{"compound": "activated complex in the gas-phase protolytic reaction between SiH₃F and H₂ that yields SiH₄ and HF", "system": "S = 0 pathway", "method": "ωB97X-D3(BJ)", "length of the forming H–F bond [Å]": 1.21, "Mayer bond order between the bond-forming H and F atoms": 0.35}